At the MACE-MPA-0 (machine-learned potential) level, Co3Cu3Sb2 [No. 115] shows a shear modulus (Hill average) of 52.08 GPa, a Young's modulus (Hill average) of 138.9 GPa, an elastic constant C11 of 189.9 GPa, an elastic constant C12 of 108.3 GPa, an elastic constant C13 of 113.4 GPa and an elastic constant C33 of 201.7 GPa.